| crystal | symmetry | case | functional | total magnetic moment per atom [μ_B/atom] |
|---|---|---|---|---|
| Li2OsCl6 | R-3 | - | r2SCAN | 0.22 |
| CoPdNi2(11-20) surface | P3m1, #156 | 3.9 Å film | r2SCAN | 1.04 |